{"formula": "rhombohedral CdS", "sg": "No. 160", "lab value": "CdS (greenockite, hexagonal, P63mc): density = 4.82 g/cm³", "xc": "DFT-PBE", "mass density [g/cm^3]": 4.595, "average nearest-neighbor distance [Å]": 2.568, "cell parameter a [Å]": 4.198, "c-axis length [Å]": 71.84, "average distance from the Cd site to its 4 nearest neighbors [Å]": 2.569}
{"formula": "triclinic ordered GaP₀.₂₅As₀.₂₅Sb₀.₅", "sg": "No. 1", "case": "P1 order with 58% unlike pairs", "xc": "DFT-PBE", "mass density [g/cm^3]": 5.027, "average nearest-neighbor distance [Å]": 2.492, "cell parameter a [Å]": 7.248, "cell length b [Å]": 8.376, "c-axis length [Å]": 8.378}
{"formula": "tetragonal Ba₂HfO₄", "sg": "No. 139", "xc": "DFT-PBE", "mass density [g/cm^3]": 7.169, "average nearest-neighbor distance [Å]": 2.272, "cell parameter a [Å]": 4.193, "c-axis length [Å]": 13.62, "average distance from the Hf site to its 6 nearest neighbors [Å]": 2.102}
{"formula": "SC16 GaAs", "lab value": "GaAs (zincblende, F-43m): density = 5.3 g/cm³ (300 K)", "xc": "DFT-PBE", "mass density [g/cm^3]": 5.490, "average nearest-neighbor distance [Å]": 2.450, "cell parameter a [Å]": 7.047, "shortest Ga nearest-neighbor distance [Å]": 2.450}